DFT results

- Cl_O defect in a-In-Ga-Zn-O with a cation ratio of In:Ga:Zn = 3:2:1, O site originally coordinated by two Ga at 1.86 and 1.95 Å and one In at 2.15 Å: HISS (remark: a learned potential made the glass; not checked against measurements; one site in one model; includes a lasting rearrangement of the glass) Fermi level, counted upwards from the conduction band minimum, at which the ion takes two electrons and parts into a neutral O vacancy and a distant ion (charge +1) 0.88 eV
- amorphous SiO2 between TiN(001) electrodes with 1.7 more O per nm², Si atom (bonded to 1 H at 1.50 Å and 3 O at 1.60 to 1.71 Å; bonded to the added H; 2.6 Å into the amorphous SiO2 from the electrode's outer plane) at H on O's site (2.0 Å into the amorphous SiO2 from the electrode's outer plane) in a stack: r2SCAN meta-GGA (remark: one small model of the interface) Bader charge of Si (ground state) 3.22 e, gain of electrons on the atom with a core hole (in the bands within about 1 eV of the Fermi level) 0.03
- 2H-WSe2:N (P63/mmc, [N] = 3.2×10²⁰ cm⁻³, 1% of Se sites), layered bulk, neutral dopants in a periodic supercell, undoped r2SCAN+rVV10 lattice parameters, without SOC: LAK on r²SCAN+rVV10 geometries (remark: not checked against measurements; its carriers are neither clearly free nor bound) energy of the conduction valley at 0.25 of the way from K to H relative to the band edge (undoped host) 0.261 eV, change on doping in the energy of the conduction valley at 0.25 of the way from K to H relative to the band edge -0.027 eV, depth of the valence valley at K below the valence band edge (undoped host) 0.222 eV
- SiO2 on Si3N4, Si atom (bonded to 1 O at 1.62 Å and 3 N at 1.68 to 1.77 Å; bonded to the added O; 2.2 Å into the amorphous Si3N4 from the interface) at interstitial O (charge 0; 2.4 Å into the amorphous Si3N4 from the interface) in a stack: r²SCAN ΔSCF on HSE06 geometries (remark: atoms' shifts narrowly missed their lab check; one small model of the interface; atoms move off their sites; the frozen core made Si's shifts 12% too large in test molecules) core-level Si 2p binding-energy shift (relative to the mean line inside the amorphous Si3N4 without the defect) 0.54 eV
- α-aluminium oxide (space group R-3c), W interstitial defect (W_i), total spin moment of 1 μB in the -1 charge state and 0 μB in the -2 charge state: r2SCAN meta-GGA (remark: one charge is never the lowest (negative U); such values missed their lab check) emission width at 0 K (hole capture at charge -2) 0.67 eV
- A-type lanthanum(III) oxide, La-site Sb (Sb_La), charge -1, spin 1/2, about Cs symmetry, nucleus: Sb with 3 O at 2.04 to 2.17 Å, part of the defect and with the most spin: r²SCAN on HSE06 geometries (remark: this charge is never the stable one) quadrupole coupling eQVzz/h of ¹²¹Sb 571 MHz, net spin on the atom (in its Voronoi cell) 0.453 electrons
- the gas-phase oxidative addition NiCl2 + HBr → NiHBrCl2: ωB97X-D3(BJ) Hirshfeld charge on the Ni in the first reactant 0.41 e, Br-H distance (reacting bond in the second reactant) 1.42 Å, Br-H Mayer bond order (reacting bond in the second reactant) 0.99, Hirshfeld charge on the Br in the second reactant -0.10 e
- charge-compensated Y/Ge co-doped polar orthorhombic HfO2 (Pca2_1) with Y on 12.5% and Ge on 6.25% of cation sites and vacancies on 3.12% of O sites, relaxed lattice parameters and positions (zero stress), one Hf26Y4Ge2O62 SQS, no configurational averaging: r2SCAN meta-GGA (remark: not checked against measurements) Hill bulk modulus 190 GPa, Hill shear modulus 88 GPa